Simulation summary

rhombohedral ZnCu6 [R-3], (10-11) face, thickness t = 12.7 Å by HSE06 hybrid DFT (remark: doubtful: it includes the strain energy of another functional's geometry) → surface energy γ 1.58 J m⁻²
La2RuNi3As4 [C222], Ga substituting for As (site 2 of 3), 1 in 12 by BEEF-vdW (remark: doubtful: it includes the strain energy of another functional's geometry) → ΔE_sub 0.32 eV
Au5Ag [P-62m], (10-10) surface, 8.6 Å film by SevenNet-0 (machine-learned potential) → surface energy γ 0.86 J m⁻²
rhombohedral Ru5Mo2 [R-3m], (11-20) face, thickness t = 5.4 Å by DFT-LDA (remark: doubtful: it includes the strain energy of another functional's geometry) → surface energy γ 3.28 J m⁻²
tetragonal Er2Mg [I4/mmm], (001) face, thickness t = 6.6 Å by DFT (PBEsol) → net magnetization 1.52 μ_B/atom
tetragonal MnFrSb [P4/nmm], antimony-site phosphorus (PSb), 1-in-8 replacement by GAM (remark: doubtful: it includes the strain energy of another functional's geometry) → ΔE_sub -0.07 eV
MoV, slab model of the (001) surface, around 12 Å thick, {100} surface in the parent cubic setting, substitutional Cr on the outermost Mo sites by DFT (PBEsol) (remark: doubtful) → net magnetization 0.38 μ_B/atom
CaNiPN [P4/nmm], (100) surface, 5.4 Å film by r2SCAN meta-GGA → mean density of states in a window of roughly ±0.2 eV centred on EF 0.331 states/eV per atom